Simulation summary

Si₂₇C₁₈O₄₅H₅₄ supercell representing low-k OSG (SiCOH) with 2 terminal methyls per 3 Si, reaction Si-O + HCl → Si-Cl + H-O of one molecule with one Si-O bond, at one 1.63 Å bond picked for a low transition state, with the attacked Si bonded to 3 O and 1 C, and the leaving O to 2 Si at an angle of 140° to the bond, before the molecule comes
functional: r2SCAN+rVV10
remark: the glass is a bond-switching model
net charge on the attacked Si by Bader partitioning: 3.15 e
Bader charge of the leaving oxygen: -1.65 e

a-SiC:H (42 at.% H, Si₄₀C₄₄H₆₀), reaction Si-H + NH3 → Si-NH2 + H2 of one molecule with one Si-H bond, at one 1.49 Å bond picked for a low transition state, with the attacked Si bonded to 1 H and 3 C, and the leaving H to 1 Si, before the molecule comes
functional: r2SCAN+rVV10
remark: the glass is a bond-switching model
net charge on the attacked Si by Bader partitioning: 2.72 e
Bader charge of the leaving hydrogen: -0.67 e

carbon-bridged OSG (SiCOH) with bridging CH₂:O = 1:3 (model Si₃₂C₁₆O₄₈H₃₂), reaction Si-C + HF → Si-F + H-C of one molecule with one Si-C bond, at one 1.85 Å bond picked for a low transition state, with the attacked Si bonded to 2 O and 2 C, and the leaving C to 2 H and 2 Si at angles of 107°, 108° and 120° to the bond, before the molecule comes
functional: r2SCAN+rVV10
remark: the glass is a bond-switching model
net charge on the attacked Si by Bader partitioning: 3.03 e
Bader charge of the leaving carbon: -1.43 e

hydrogenated amorphous silicon carbonitride (a-SiCN:H, 39 at.% H, Si₃₆N₂₂C₂₈H₅₄ cell), reaction Si-H + CH3OH → Si-OCH3 + H2 of one molecule with one Si-H bond, at one 1.5 Å bond picked for a low transition state, with the attacked Si bonded to 2 H, 1 N and 1 C, and the leaving H to 1 Si, at the transition state
functional: r2SCAN+rVV10
remark: the glass is a bond-switching model
net charge on the attacked Si by Bader partitioning: 2.87 e
Bader charge of the leaving hydrogen: -0.57 e
q_Bader(O of the molecule): -1.29 e
Bader charge on the transferred H atom: 0.52 e

hydrogenated amorphous silicon, with 10% H (modelled as H12Si108), reaction Si-Si + H2 → Si-H + H-Si of one molecule with one Si-Si bond, at one 2.34 Å bond picked for a low transition state, with the attacked Si bonded to 4 Si, and the leaving Si to 4 Si at angles of 93°, 104° and 139° to the bond, at the transition state
functional: r2SCAN+rVV10
remark: a learned potential made the glass; other bonds change too; the highest of 3 saddles
net charge on the attacked Si by Bader partitioning: -0.03 e
Bader charge of the leaving silicon: 0.39 e
net atomic charge of the molecule's attacking H from Bader analysis: -0.28 e
Bader charge on the transferred H atom: -0.22 e

amorphous SiO₂ network, reaction Si-O + H2O → Si-OH + H-O of one molecule with one Si-O bond, product of attack on Si with 4 O ligands, at one bond of length 1.63 Å selected for a low TS, leaving O attached to 2 Si at 117° relative to the bond
functional: r2SCAN+rVV10
remark: a learned potential made the glass; the attacked bond doesn't fully break
net charge on the attacked Si by Bader partitioning: 3.25 e
Bader charge of the leaving oxygen: -1.52 e
q_Bader(O of the molecule): -1.43 e
Bader charge on the transferred H atom: 0.71 e

Si₃₆O₇₅H₆ model of amorphous SiO₂ with a 1:6 OH-to-Si ratio, reaction Si-O + HCl → Si-Cl + H-O of one molecule with one Si-O bond, at the saddle point, for one site chosen for a low-lying TS (bond length 1.61 Å, attacked Si neighbors: 4 O, leaving O neighbors: 2 Si, Si–O–Si angle: 140°)
functional: r2SCAN+rVV10
remark: the glass is a bond-switching model; the highest of 2 saddles; a higher saddle may lie on the way
net charge on the attacked Si by Bader partitioning: 3.19 e
Bader charge of the leaving oxygen: -1.45 e
q_Bader(Cl of the molecule): -0.75 e
Bader charge on the transferred H atom: 0.64 e

low-k organosilicate glass (SiCOH) with a 1:1 CH3:Si ratio (Si₂₂C₂₂O₃₃H₆₆ supercell), reaction Si-O + NH3 → Si-NH2 + H-O of one molecule with one Si-O bond, one 1.63 Å bond screened for a low transition-state energy, first shell of attacked Si: 3 O and 1 C, of leaving O: 2 Si at 140° from the bond, molecule at the site but not yet reacted
functional: r2SCAN+rVV10
remark: the glass is a bond-switching model; other bonds change too
net charge on the attacked Si by Bader partitioning: 3.16 e
Bader charge of the leaving oxygen: -1.64 e
q_Bader(N of the molecule): -1.28 e
Bader charge on the transferred H atom: 0.43 e